Cu2Zn3 [P-3m1] by DFT-r2SCAN → plasma frequency ωp 8.44 eV, root mean square (RMS) electron velocity on the Fermi surface 10.7 ×10⁵ m/s, figure of merit ρ0λ 7.74 ×10⁻¹⁶ Ω m², min. plasma freq. 8.20 eV, Drude plasma energy (maximum over directions) 8.56 eV, figure of merit ρλ along the optimal transport axis 7.71 ×10⁻¹⁶ Ω m²
BaCuAl6 [P4/mmm] by DFT-r2SCAN → plasma frequency ωp 4.47 eV, root mean square (RMS) electron velocity on the Fermi surface 7.17 ×10⁵ m/s, figure of merit ρ0λ 19.4 ×10⁻¹⁶ Ω m², min. plasma freq. 3.13 eV, Drude plasma energy (maximum over directions) 5.01 eV, figure of merit ρλ along the optimal transport axis 15.6 ×10⁻¹⁶ Ω m²
CaIn [Pm-3m] by DFT-r2SCAN → plasma frequency ωp 6.50 eV, root mean square (RMS) electron velocity on the Fermi surface 10.4 ×10⁵ m/s, figure of merit ρ0λ 12.3 ×10⁻¹⁶ Ω m²
La3Mg7Rh4 [C2/m] by DFT-r2SCAN → plasma frequency ωp 3.05 eV, root mean square (RMS) electron velocity on the Fermi surface 4.06 ×10⁵ m/s, figure of merit ρ0λ 23.0 ×10⁻¹⁶ Ω m², min. plasma freq. 2.53 eV, Drude plasma energy (maximum over directions) 3.46 eV, figure of merit ρλ along the optimal transport axis 17.9 ×10⁻¹⁶ Ω m²
Ba3Pd2Ge4 [C2/m] by DFT-r2SCAN → plasma frequency ωp 3.00 eV, root mean square (RMS) electron velocity on the Fermi surface 4.96 ×10⁵ m/s, figure of merit ρ0λ 31.2 ×10⁻¹⁶ Ω m², min. plasma freq. 0.86 eV, Drude plasma energy (maximum over directions) 4.02 eV, figure of merit ρλ along the optimal transport axis 16.8 ×10⁻¹⁶ Ω m²
Fe6Ge2N [P4/mmm] by DFT-r2SCAN → plasma frequency ωp 2.67 eV, root mean square (RMS) electron velocity on the Fermi surface 2.64 ×10⁵ m/s, figure of merit ρ0λ 20.3 ×10⁻¹⁶ Ω m², min. plasma freq. 2.20 eV, Drude plasma energy (maximum over directions) 2.87 eV, figure of merit ρλ along the optimal transport axis 17.2 ×10⁻¹⁶ Ω m²
La2RhIrAl4 [Amm2] by DFT-r2SCAN → plasma frequency ωp 3.65 eV, root mean square (RMS) electron velocity on the Fermi surface 4.14 ×10⁵ m/s, figure of merit ρ0λ 16.8 ×10⁻¹⁶ Ω m², min. plasma freq. 3.30 eV, Drude plasma energy (maximum over directions) 4.00 eV, figure of merit ρλ along the optimal transport axis 14.8 ×10⁻¹⁶ Ω m²
HfZnGa [P-6m2] by DFT-r2SCAN → plasma frequency ωp 4.38 eV, root mean square (RMS) electron velocity on the Fermi surface 6.01 ×10⁵ m/s, figure of merit ρ0λ 16.6 ×10⁻¹⁶ Ω m², min. plasma freq. 3.46 eV, Drude plasma energy (maximum over directions) 5.80 eV, figure of merit ρλ along the optimal transport axis 10.5 ×10⁻¹⁶ Ω m²
TcAuAl2 [P4/mmm] by DFT-r2SCAN → plasma frequency ωp 5.11 eV, root mean square (RMS) electron velocity on the Fermi surface 8.44 ×10⁵ m/s, figure of merit ρ0λ 16.3 ×10⁻¹⁶ Ω m², min. plasma freq. 5.01 eV, Drude plasma energy (maximum over directions) 5.31 eV, figure of merit ρλ along the optimal transport axis 16.0 ×10⁻¹⁶ Ω m²
Y4Ni4Al [C2/m] by DFT-r2SCAN → plasma frequency ωp 3.23 eV, root mean square (RMS) electron velocity on the Fermi surface 3.14 ×10⁵ m/s, figure of merit ρ0λ 16.1 ×10⁻¹⁶ Ω m², min. plasma freq. 2.44 eV, Drude plasma energy (maximum over directions) 4.21 eV, figure of merit ρλ along the optimal transport axis 10.4 ×10⁻¹⁶ Ω m²
YVRu2 [P4/mmm] by DFT-r2SCAN → plasma frequency ωp 4.10 eV, root mean square (RMS) electron velocity on the Fermi surface 4.13 ×10⁵ m/s, figure of merit ρ0λ 14.4 ×10⁻¹⁶ Ω m², min. plasma freq. 3.84 eV, Drude plasma energy (maximum over directions) 4.22 eV, figure of merit ρλ along the optimal transport axis 14.4 ×10⁻¹⁶ Ω m²
Ba2Pd3As [Pmm2] by DFT-r2SCAN → plasma frequency ωp 2.96 eV, root mean square (RMS) electron velocity on the Fermi surface 4.41 ×10⁵ m/s, figure of merit ρ0λ 27.8 ×10⁻¹⁶ Ω m², min. plasma freq. 1.23 eV, Drude plasma energy (maximum over directions) 3.59 eV, figure of merit ρλ along the optimal transport axis 19.4 ×10⁻¹⁶ Ω m²